At the DFT-r2SCAN level, InPtPd3 (space group P-1) shows a formation energy of -0.39 eV/atom.
At the DFT-r2SCAN level, EuReO4 (space group Cmcm) shows a formation energy of -2.43 eV/atom.
At the r²SCAN+rVV10 level, La3CBi (space group Cmmm) shows a formation energy of -0.66 eV/atom.
According to r²SCAN+rVV10, ordered Tl2Te0.5S0.5 (space group C2/c) has a formation energy of -0.35 eV/atom.
According to DFT-r2SCAN, AuCuPd3 (space group C2/c) has a formation energy of -0.08 eV/atom.
According to r²SCAN+rVV10, NbH10C4OS2Cl3 (space group P1) has a formation energy of -0.59 eV/atom.
At the r²SCAN+U level, MnBiSbO6 (space group P42nm) shows a formation energy of -1.54 eV/atom.
At the r²SCAN+rVV10 level, CaS2H2 (space group P-3m1) shows a formation energy of -1.05 eV/atom.